Computed values

HSE06 predicts that monoclinic IrBiO4 [C2/c] has a computed band-gap energy of 0.41 eV.
HSE06 predicts that orthorhombic NbAtCl3 [Immm] has a computed band-gap energy of 1.95 eV.
HSE06 predicts that trigonal NpFe2Ba3O9 [P-3m1] has a computed band-gap energy of 3.72 eV.
HSE06 gives orthorhombic InBi2O5 [Pnma] a computed band-gap energy of 0.00 eV.
r²SCAN predicts that orthorhombic AlMoV [Cmcm] has a computed band-gap energy of 0.00 eV.
HSE06 predicts that triclinic C6H18FeHgN4Sb2Se5 [P-1] has a computed band-gap energy of 2.19 eV.
HSE06 predicts that SrCrO3 [P4/mbm] has a computed band-gap energy of 2.10 eV.
r²SCAN+rVV10 predicts that C16H15ClN2O [P-1] has a computed band-gap energy of 1.86 eV.
HSE06 predicts that monoclinic (N2H5)(N5) (hydrazinium pentazolate) [P21/c] has a computed band-gap energy of 6.74 eV.
HSE06 predicts that Sr4Sb2O9 [P21/c] has a computed band-gap energy of 3.77 eV.
r²SCAN predicts that Zr2TiNbO [P4/mmm] has a computed band-gap energy of 0.00 eV.
r²SCAN gives monoclinic LuNa9Si4S12 [C2] a computed band-gap energy of 3.20 eV.
HSE06 predicts that orthorhombic Cu2Ba3F12 [Pnnm] has a computed band-gap energy of 3.16 eV.
r²SCAN predicts that CaCu2GaSi [Imm2] has a computed band-gap energy of 0.00 eV.
HSE06 predicts that tvalchrelidzeite (Hg3SbAsS3) has a computed band-gap energy of 1.97 eV.
r²SCAN gives orthorhombic Ir5Nb3 [Cmmm] a computed band-gap energy of 0.00 eV.
HSE06 predicts that orthorhombic ZrInCuSe2S [Cmcm] has a computed band-gap energy of 0.79 eV.
HSE06 gives tetragonal AmLa4N5 [I4] a computed band-gap energy of 0.62 eV.
r²SCAN+U gives monoclinic MgFe4P4O16 [Pm] a computed band-gap energy of 0.64 eV.
r²SCAN predicts that CuAgZn2 [I-4m2] has a computed band-gap energy of 0.00 eV.
r²SCAN+rVV10 predicts that K2LiSbBr6 [R-3] has a computed band-gap energy of 2.95 eV.
HSE06 gives trigonal OsCrRbO6 [P312] a computed band-gap energy of 1.20 eV.
HSE06 predicts that orthorhombic Sn2Ca3O7 [Cmc21] has a computed band-gap energy of 4.45 eV.
HSE06 predicts that cubic RuMnTiSb [F-43m] has a computed band-gap energy of 1.17 eV.
HSE06 predicts that Rb4Ag2SbP [Amm2] has a computed band-gap energy of 1.83 eV.
r²SCAN+rVV10 gives rhombohedral Sr8AsP3Br4 [R-3m] a computed band-gap energy of 1.71 eV.
HSE06 gives Cu2CdB2O6 [P21/c] a computed band-gap energy of 3.63 eV.
HSE06 predicts that monoclinic CsN3S2O4 [P21/c] has a computed band-gap energy of 3.97 eV.
r²SCAN predicts that CsGaHP3O10 [Pca21] has a computed band-gap energy of 5.87 eV.
HSE06 predicts that monoclinic Sc2Cl3 (scandium sesquichloride) [C2/m] has a computed band-gap energy of 1.21 eV.
HSE06 predicts that K3PaPu2Se6 [C2/m] has a computed band-gap energy of 0.46 eV.
HSE06 gives hexagonal La3TcO9B [P63] a computed band-gap energy of 2.48 eV.